CuY2Ge6 in No. 38, r2SCAN-relaxed structure, b < a < c
functional: PBEsol + Boltzmann transport with a constant mean free path
remark: the same calculation in r2SCAN missed its lab check
apparent charge-carrier density from the modulus of the mean Hall constant at 295 K: 0.902 ×10²² cm⁻³
μH(295 K) per nm of mean free path: 2.86 cm² V⁻¹ s⁻¹

In3Rh in No. 136, relaxed using the r2SCAN functional
functional: LAK + Boltzmann transport with a constant mean free path
remark: the same calculation in r2SCAN missed its lab check
apparent charge-carrier density from the modulus of the mean Hall constant at 295 K: 2.01 ×10²² cm⁻³
μH(295 K) per nm of mean free path: 0.754 cm² V⁻¹ s⁻¹

Rh2As in No. 225, relaxed using the r2SCAN functional
functional: r2SCAN + Boltzmann transport with a constant mean free path
remark: this method missed its lab check
apparent charge-carrier density from the modulus of the mean Hall constant at 295 K: 2.27 ×10²² cm⁻³
μH(295 K) per nm of mean free path: 2.67 cm² V⁻¹ s⁻¹

Pb3Ba in No. 166, relaxed using the r2SCAN functional
functional: PBEsol + Boltzmann transport with a constant mean free path
remark: the same calculation in r2SCAN missed its lab check; so anisotropic that a polycrystal's value can lie far from the mean
apparent charge-carrier density from the modulus of the mean Hall constant at 295 K: 1.20 ×10²² cm⁻³
μH(295 K) per nm of mean free path: 2.44 cm² V⁻¹ s⁻¹

skutterudite-type NiSb3, relaxed using the r2SCAN functional
functional: HSE06 + Boltzmann transport with a constant mean free path
remark: the same calculation in r2SCAN missed its lab check
apparent charge-carrier density from the modulus of the mean Hall constant at 295 K: 0.805 ×10²² cm⁻³
μH(295 K) per nm of mean free path: 4.49 cm² V⁻¹ s⁻¹

ThCr2Si2-type Ru2BaAs2, relaxed using the r2SCAN functional
functional: LAK + Boltzmann transport with a constant mean free path
remark: the same calculation in r2SCAN missed its lab check
apparent charge-carrier density from the modulus of the mean Hall constant at 295 K: 2.17 ×10²² cm⁻³
μH(295 K) per nm of mean free path: 1.08 cm² V⁻¹ s⁻¹

NiAs-type SnCu, relaxed using the r2SCAN functional
functional: r2SCAN with spin–orbit coupling + Boltzmann transport with a constant mean free path
remark: the same calculation in r2SCAN missed its lab check
apparent charge-carrier density from the modulus of the mean Hall constant at 295 K: 10.3 ×10²² cm⁻³
μH(295 K) per nm of mean free path: 0.653 cm² V⁻¹ s⁻¹

Ta5N6 in P63/mcm, r2SCAN structure
functional: r2SCAN + Boltzmann transport with a constant mean free path
remark: this method missed its lab check
apparent charge-carrier density from the modulus of the mean Hall constant at 295 K: 1.55 ×10²² cm⁻³
μH(295 K) per nm of mean free path: 2.25 cm² V⁻¹ s⁻¹

LuRhIn in Pnma, r2SCAN structure, axes b < a < c
functional: LAK + Boltzmann transport with a constant mean free path
remark: the same calculation in r2SCAN missed its lab check; so anisotropic that a polycrystal's value can lie far from the mean
apparent charge-carrier density from the modulus of the mean Hall constant at 295 K: 1.99 ×10²² cm⁻³
μH(295 K) per nm of mean free path: 1.76 cm² V⁻¹ s⁻¹

AlTaNi2 in No. 225, relaxed using the r2SCAN functional
functional: LAK + Boltzmann transport with a constant mean free path
remark: the same calculation in r2SCAN missed its lab check; the lattice has imaginary phonons at 295 K in one or more functionals
apparent charge-carrier density from the modulus of the mean Hall constant at 295 K: 2.19 ×10²² cm⁻³
μH(295 K) per nm of mean free path: 2.35 cm² V⁻¹ s⁻¹

Al2Mg in No. 141, relaxed using the r2SCAN functional
functional: LAK + Boltzmann transport with a constant mean free path
remark: the same calculation in r2SCAN missed its lab check
apparent charge-carrier density from the modulus of the mean Hall constant at 295 K: 47.8 ×10²² cm⁻³
μH(295 K) per nm of mean free path: 0.168 cm² V⁻¹ s⁻¹

AgMgLa in No. 189, relaxed using the r2SCAN functional
functional: r2SCAN + Boltzmann transport with a constant mean free path
remark: this method missed its lab check
apparent charge-carrier density from the modulus of the mean Hall constant at 295 K: 3.12 ×10²² cm⁻³
μH(295 K) per nm of mean free path: 1.22 cm² V⁻¹ s⁻¹